Computed values

- isolated neutral N–Fe atom pair, lowest-energy state found, classical scattering from the repulsive branch, as a function of c.m. collision energy: scalar-relativistic r2SCAN (remark: not checked against measurements) cross section for momentum transfer at an energy of 100 eV 1.82 Å², cross section for momentum transfer at an energy of 300 eV 1.10 Å², cross section for momentum transfer at an energy of 1000 eV 0.543 Å², cross section for momentum transfer at an energy of 3000 eV 0.227 Å²
- an isolated pair of neutral N and Si atoms, lowest electronic state found, classical scattering by the repulsive part of the potential, by centre-of-mass energy: scalar-relativistic Hartree-Fock (remark: not checked against measurements) cross section for momentum transfer at an energy of 100 eV 2.00 Å², cross section for momentum transfer at an energy of 300 eV 0.990 Å², cross section for momentum transfer at an energy of 1000 eV 0.412 Å²
- free pair of neutral chlorine atoms, lowest-energy state found, classical scattering from the repulsive branch, as a function of c.m. collision energy: scalar-relativistic MP2 (remark: not checked against measurements) cross section for momentum transfer at an energy of 100 eV 3.29 Å², cross section for momentum transfer at an energy of 300 eV 1.92 Å², cross section for momentum transfer at an energy of 1000 eV 0.829 Å²
- isolated neutral Fe–Te atom pair, lowest-energy state found, classical scattering from the repulsive branch, as a function of c.m. collision energy: scalar-relativistic LDA (remark: not checked against measurements) cross section for momentum transfer at an energy of 100 eV 4.37 Å², cross section for momentum transfer at an energy of 300 eV 2.78 Å², cross section for momentum transfer at an energy of 1000 eV 1.49 Å², cross section for momentum transfer at an energy of 3000 eV 0.788 Å²
- isolated neutral Ge–Sb atom pair, lowest-energy state found, classical scattering from the repulsive branch, as a function of c.m. collision energy: scalar-relativistic r2SCAN (remark: not checked against measurements) cross section for momentum transfer at an energy of 100 eV 4.59 Å², cross section for momentum transfer at an energy of 300 eV 2.95 Å², cross section for momentum transfer at an energy of 1000 eV 1.66 Å², cross section for momentum transfer at an energy of 3000 eV 0.866 Å²
- an isolated pair of neutral Fe and Au atoms, lowest electronic state found, classical scattering by the repulsive part of the potential, by centre-of-mass energy: scalar-relativistic LDA (remark: not checked against measurements) cross section for momentum transfer at an energy of 100 eV 4.30 Å², cross section for momentum transfer at an energy of 300 eV 2.77 Å², cross section for momentum transfer at an energy of 1000 eV 1.59 Å², cross section for momentum transfer at an energy of 3000 eV 0.891 Å²
- isolated neutral Mg–Ni atom pair, lowest-energy state found, classical scattering from the repulsive branch, as a function of c.m. collision energy: scalar-relativistic ωB97M-V (remark: not checked against measurements) cross section for momentum transfer at an energy of 100 eV 2.77 Å², cross section for momentum transfer at an energy of 300 eV 1.64 Å², cross section for momentum transfer at an energy of 1000 eV 0.780 Å², cross section for momentum transfer at an energy of 3000 eV 0.358 Å²
- an isolated pair of neutral P and Se atoms, lowest electronic state found, classical scattering by the repulsive part of the potential, by centre-of-mass energy: scalar-relativistic PBE0 (remark: not checked against measurements) cross section for momentum transfer at an energy of 100 eV 3.58 Å², cross section for momentum transfer at an energy of 300 eV 2.05 Å², cross section for momentum transfer at an energy of 1000 eV 1.02 Å², cross section for momentum transfer at an energy of 3000 eV 0.479 Å²
- free pair of neutral xenon atoms, lowest-energy state found, classical scattering from the repulsive branch, as a function of c.m. collision energy: scalar-relativistic CCSD(T) (remark: the same calculation in r2SCAN missed its lab check on noble gases' repulsion below 80 eV) cross section for momentum transfer at an energy of 100 eV 7.09 Å², cross section for momentum transfer at an energy of 300 eV 4.17 Å²
- isolated neutral Sc–I atom pair, lowest-energy state found, classical scattering from the repulsive branch, as a function of c.m. collision energy: scalar-relativistic r2SCAN (remark: not checked against measurements) cross section for momentum transfer at an energy of 100 eV 4.97 Å², cross section for momentum transfer at an energy of 300 eV 2.96 Å², cross section for momentum transfer at an energy of 1000 eV 1.48 Å², cross section for momentum transfer at an energy of 3000 eV 0.743 Å²
- isolated neutral Al–In atom pair, lowest-energy state found, classical scattering from the repulsive branch, as a function of c.m. collision energy: scalar-relativistic Hartree-Fock (remark: not checked against measurements) cross section for momentum transfer at an energy of 100 eV 3.82 Å², cross section for momentum transfer at an energy of 300 eV 2.32 Å², cross section for momentum transfer at an energy of 1000 eV 1.16 Å², cross section for momentum transfer at an energy of 3000 eV 0.551 Å²
- isolated neutral C–Cd atom pair, lowest-energy state found, classical scattering from the repulsive branch, as a function of c.m. collision energy: scalar-relativistic LDA (remark: not checked against measurements) cross section for momentum transfer at an energy of 100 eV 2.56 Å², cross section for momentum transfer at an energy of 300 eV 1.49 Å², cross section for momentum transfer at an energy of 1000 eV 0.732 Å², cross section for momentum transfer at an energy of 3000 eV 0.319 Å²